Simulation summary

Within HSE06 on r2SCAN geometries, an In atom (neighbours O at 2.02, 2.11, 2.19 and 2.19 Å; H at 1.91 Å; nearest metal In at 3.04 Å; 1.91 Å from the defect) at interstitial H (charge -1; as H on metal; nearest metals In at 1.9 Å, In at 1.9 Å, Ga at 2.7 Å, Zn at 3.0 Å and Zn at 3.0 Å) in amorphous In-Ga-Zn oxide (In:Ga:Zn = 3:1:1) (remark: such values missed their lab check, which had only other elements; a learned potential made the glass; usually not the lowest form at this charge; includes a lasting rearrangement of the glass) is found to have a quadrupole coupling C_Q of ¹¹⁵In of -254 MHz and a field-gradient asymmetry η of 0.70.
Within HSE06 on r2SCAN geometries, an In atom (bonded to 5 O; 3.38 Å from the defect) at an O vacancy holding one H (charge -1; as H on metal; the missing O was bonded to 2 In and 1 Zn; nearest metals In at 1.8 Å, In at 1.8 Å, Zn at 2.0 Å, Ga at 3.0 Å and Ga at 3.4 Å) in amorphous InGaZnO4 (cooled at 3 K/ps) (remark: such values missed their lab check, which had only other elements; a learned potential made the glass; metals trap two of the electrons, and in HSE06 such forms are almost never as stable as charge +1) is found to have a quadrupole coupling C_Q of ¹¹⁵In of -421 MHz.
An In atom (bonded to 6 O at 2.10 to 2.40 Å) in amorphous In-Ga-Zn-O (In:Ga:Zn = 4:1:1) (defect-free, quenched sample 3) was studied in LAK on r2SCAN geometries (remark: such values missed their lab check, which had only other elements; a learned potential made the glass), where its quadrupole coupling C_Q of ¹¹⁵In equals 151 MHz.
Within r2SCAN, an In atom (bonded to 6 O; 2.76 Å from the defect) at interstitial H (charge +1; as a hydroxyl; nearest metals Zn at 2.4 Å, In at 2.6 Å, Ga at 2.6 Å, In at 2.8 Å and In at 3.1 Å) in amorphous In-Ga-Zn-O (In:Ga:Zn = 5:1:3) (remark: such values missed their lab check, which had only other elements; a learned potential made the glass) is found to have a quadrupole coupling C_Q of ¹¹⁵In of 265 MHz and a field-gradient asymmetry η of 0.34.
Within LAK on r2SCAN geometries, an In atom (bonded to 6 O; 2.54 Å from the defect) at interstitial H (charge +1; as a hydroxyl; nearest metals Ga at 2.4 Å, In at 2.5 Å, Zn at 2.6 Å, In at 2.6 Å and Zn at 3.0 Å) in amorphous In-Ga-Zn-O (In:Ga:Zn = 2:1:1) (remark: such values missed their lab check, which had only other elements; a learned potential made the glass; the sign means little, as η is near 1) is found to have a quadrupole coupling C_Q of ¹¹⁵In of -208 MHz.
Within LAK on r2SCAN geometries, an In atom (bonded to 5 O and 1 H; to 5 O without the defect; 2.02 Å from the defect) at an O vacancy holding two H (charge 0; as two H on metals; the missing O was bonded to 4 In; nearest metals In at 2.1 Å, In at 2.2 Å, In at 2.7 Å, In at 3.0 Å and In at 3.5 Å) in amorphous In-Zn mixed oxide with a molar In-to-Zn ratio of 2:1 (remark: such values missed their lab check, which had only other elements; a learned potential made the glass; the structure isn't a minimum in HSE06) is found to have a quadrupole coupling C_Q of ¹¹⁵In of -123 MHz.
Within LAK on r2SCAN geometries, an In atom (bonded to 6 O at 2.06 to 2.33 Å) in amorphous In-Ga-Zn oxide (In:Ga:Zn = 5:1:6) (defect-free, quenched sample 1) (remark: such values missed their lab check, which had only other elements; a learned potential made the glass) is found to have a quadrupole coupling C_Q of ¹¹⁵In of -178 MHz.
An In atom (bonded to 5 O; 3.51 Å from the defect) at an O vacancy holding one H (charge -1; as H on metal; the missing O was bonded to 1 In and 3 Ga; nearest metals Ga at 1.5 Å, Ga at 2.1 Å, Ga at 2.1 Å, In at 2.3 Å and In at 3.5 Å) in amorphous In-Ga mixed oxide with a molar In-to-Ga ratio of 1:5 was studied in LAK on r2SCAN geometries (remark: such values missed their lab check, which had only other elements; a learned potential made the glass; metals trap two of the electrons, and in HSE06 such forms are almost never as stable as charge +1), where its quadrupole coupling C_Q of ¹¹⁵In equals -148 MHz.
An In atom (bonded to 5 O at 2.08 to 2.13 Å) in amorphous In-Ga-Zn-O (In:Ga:Zn = 1:1:2) (defect-free, quenched sample 2) was studied in LAK on r2SCAN geometries (remark: such values missed their lab check, which had only other elements; a learned potential made the glass), where its quadrupole coupling C_Q of ¹¹⁵In equals 287 MHz.
Within HSE06 on r2SCAN geometries, an In atom (bonded to 5 O at 2.09 to 2.35 Å) in amorphous In-Ga-Zn-O (In:Ga:Zn = 4:2:3) (defect-free, quenched sample 2) (remark: such values missed their lab check, which had only other elements; a learned potential made the glass) is found to have a quadrupole coupling C_Q of ¹¹⁵In of -187 MHz.
Within HSE06 on r2SCAN geometries, an In atom (bonded to 6 O at 2.13 to 2.42 Å) in amorphous In-Ga-Zn-O (In:Ga:Zn = 3:1:2) (defect-free, quenched sample 7) (remark: such values missed their lab check, which had only other elements; a learned potential made the glass) is found to have a quadrupole coupling C_Q of ¹¹⁵In of 258 MHz.
An In atom (bonded to 6 O at 2.06 to 2.31 Å) in amorphous In2O3 (defect-free, quenched sample 3) was studied in HSE06 on r2SCAN geometries (remark: such values missed their lab check, which had only other elements; a learned potential made the glass), where its quadrupole coupling C_Q of ¹¹⁵In equals 292 MHz.
An In atom (bonded to 5 O at 2.04 to 2.28 Å) in amorphous In-Ga-Zn-O (In:Ga:Zn = 2:2:1) (defect-free, quenched sample 2) was studied in r2SCAN (remark: such values missed their lab check, which had only other elements; a learned potential made the glass), where its quadrupole coupling C_Q of ¹¹⁵In equals -162 MHz and its field-gradient asymmetry η equals 0.73.
An In atom (bonded to 5 O at 2.08 to 2.31 Å) in amorphous In-Zn oxide (In:Zn = 1:3) (defect-free, quenched sample 3) was studied in r2SCAN with semicore states (remark: such values missed their lab check, which had only other elements; a learned potential made the glass), where its quadrupole coupling C_Q of ¹¹⁵In equals 300 MHz.
An In atom (bonded to 6 O at 2.11 to 2.35 Å) in amorphous In-Ga-Zn-O (In:Ga:Zn = 2:1:2) (defect-free, quenched sample 4) was studied in r2SCAN (remark: such values missed their lab check, which had only other elements; a learned potential made the glass; the sign means little, as η is near 1), where its quadrupole coupling C_Q of ¹¹⁵In equals 75 MHz and its field-gradient asymmetry η equals 0.91.
Within LAK on r2SCAN geometries, an In atom (bonded to 4 O and 1 H; to 5 O without the defect; 2.08 Å from the defect) at an O vacancy holding one H (charge -1; as H on metal; the missing O was bonded to 3 In; nearest metals In at 2.1 Å, In at 2.1 Å, In at 3.1 Å, In at 3.6 Å and Ga at 3.7 Å) in amorphous In-Ga-Zn oxide (In:Ga:Zn = 10:1:1) (remark: such values missed their lab check, which had only other elements; a learned potential made the glass; it may ionize in a larger cell; metals trap two of the electrons, and in HSE06 such forms are almost never as stable as charge +1; includes a lasting rearrangement of the glass) is found to have a quadrupole coupling C_Q of ¹¹⁵In of -251 MHz.
An In atom (bonded to 5 O; 2.85 Å from the defect) at interstitial H (charge +1; as a hydroxyl; nearest metals Zn at 2.4 Å, Zn at 2.4 Å, In at 2.7 Å, In at 2.8 Å and In at 2.8 Å) in amorphous In-Ga-Zn-O (In:Ga:Zn = 2:1:3) was studied in r2SCAN (remark: such values missed their lab check, which had only other elements; a learned potential made the glass), where its quadrupole coupling C_Q of ¹¹⁵In equals -238 MHz and its field-gradient asymmetry η equals 0.46.
Within LAK on r2SCAN geometries, an In atom (bonded to 5 O; 3.50 Å from the defect) at interstitial H (charge -1; as H on metal; nearest metals Ga at 1.6 Å, Ga at 2.4 Å, Ga at 2.7 Å, Ga at 2.8 Å and Zn at 3.4 Å) in amorphous In-Ga-Zn-O (In:Ga:Zn = 1:2:1) (remark: such values missed their lab check, which had only other elements; a learned potential made the glass; usually not the lowest form at this charge; the sign means little, as η is near 1) is found to have a quadrupole coupling C_Q of ¹¹⁵In of -250 MHz.
An In atom (bonded to 6 O; 3.72 Å from the defect) at an O vacancy (charge 0; the missing O was bonded to 1 In and 2 Ga; nearest metals Ga at 2.0 Å, In at 2.1 Å, Ga at 2.3 Å, In at 2.4 Å and In at 3.2 Å) in amorphous In-Ga mixed oxide with a molar In-to-Ga ratio of 2:1 was studied in LAK on r2SCAN geometries (remark: such values missed their lab check, which had only other elements; a learned potential made the glass), where its quadrupole coupling C_Q of ¹¹⁵In equals -359 MHz.